HISS predicts that cubic intermetallic Fe₃Zn in No. 221 has a magnetic moment of 2.23 μB/atom.
PBEsol predicts that rhombohedral LaPtAl₄Ge₂ (lanthanum platinum aluminum germanide) in No. 166 (in the unit cell of LaNiAl₄Ge₂) has a density of states within about 0.2 eV of the Fermi level of 0.243 states/eV per atom.
HSE06 gives epsilon-Cu₃Sn in No. 59 ((001) in-plane biaxial strain of +1.6%) a calculated band gap of 0.00 eV. As measured, unstrained Cu3Sn (phase not stated) has a band gap of 0 eV (a metal, no gap).
PBEsol gives tetragonal intermetallic Pd₂AuZn₃ in No. 123 ((001) in-plane biaxial strain of +0.5%) a lowest optical phonon at the zone centre (negative if imaginary) of 62.51 cm⁻¹.
r2SCAN gives Cu2GeSSe2 in Cmc21 (+2.4% biaxial strain in the (010) plane) a lowest optical phonon at the zone centre (negative if imaginary) of 56.06 cm⁻¹.
r2SCAN predicts that Cu2ZnZrSe4 in I-42m has a calculated band gap of 1.00 eV.
rev-vdW-DF2 gives rhombohedral K₂BaSnI₆ (potassium barium tin iodide) in No. 146 a calculated smallest direct gap of 2.961 eV.
PBEsol gives hexagonal RbBrF₂ in No. 194 (+2% biaxial strain parallel to (0001), zero out-of-plane strain) an energy relative to the unstrained cell of 1.760 meV/atom and a mean in-plane stress, positive in tension of 0.578 GPa.
PBEsol predicts that monoclinic Cu₂CdSiSSe₃ in No. 8 (+0.8% [100] uniaxial strain) has an energy relative to the unstrained cell of 0.311 meV/atom and a uniaxial stress, positive in tension of 0.591 GPa.
r2SCAN predicts that orthorhombic ordered In₀.₂₅Ga₀.₂₅Al₀.₅Sb in No. 38 (remark: without LO-TO splitting) has a highest zone-center phonon of 324 cm-1.
PBEsol gives YAlN2 in P3m1 (-1.5% biaxial strain in the (10-10) plane) an energy relative to the unstrained cell of 4.202 meV/atom and a mean in-plane stress, positive in tension of -3.114 GPa.
r2SCAN0 gives zinc-blende AlP in No. 216 ((111) in-plane biaxial strain of +3%) a calculated band gap of 2.97 eV. Experiment gives unstrained AlP (F-43m) a band gap of 2.52 eV (0 K, indirect).
PBEsol gives monoclinic BaW₂Se₆ (barium tungsten selenide) in No. 12 (remark: doubtful) an electron effective mass of 0.78 m_e.
EAM (force field) gives orthorhombic intermetallic WPt in No. 51 (remark: without LO-TO splitting) a highest zone-center phonon of 150 cm-1.
HSE06 predicts that Ni2PdS4 in Cmmm has a calculated band gap of 0.00 eV.
r2SCAN predicts that rhombohedral LaAlIn₂O₆ (lanthanum aluminum indium oxide) in No. 148 has an electron effective mass of 0.40 m_e.
MS2 gives SrCaZn2Si2 in P-3m1 a calculated band gap of 0.00 eV.
r2SCAN+D3(BJ) gives In3Te4 in R-3m (-1.5% uniaxial strain along [1-100]) (remark: without LO-TO splitting) a highest zone-center phonon of 161 cm-1.
PBEsol gives rhombohedral ordered Sn₀.₃Si₀.₇ in No. 160 (remark: without LO-TO splitting) a highest zone-center phonon of 470 cm-1.
HSE06 gives orthorhombic intermetallic Rb₂AuBi in No. 63 (remark: doubtful) a hole mass (harmonic mean over directions) of 1.301 m_e.
PBEsol gives Zn2SiO4 in I-42m a calculated band gap of 2.63 eV. Experimentally, Zn2SiO4 (willemite, R-3) has a band gap of 5.4 eV.
HSE06 gives monoclinic CrFe₂I₆ (chromium iron iodide) in No. 12 (remark: doubtful) a calculated band gap of 1.15 eV.
r2SCAN predicts that tetragonal NaAgAl₂S₄ (sodium silver aluminum sulfide) in No. 82 (remark: doubtful: two programs disagree under PBEsol) has a volume of 21.9 Å³/atom.
HSE06 predicts that LiNbO3-type ZnSnO3 in R3c (+4.5% uniaxial strain along [1-100], other dimensions held) has a calculated smallest direct gap of 2.720 eV. Measurements on unstrained ZnSnO3 (R3c) find a band gap of 3.4 eV.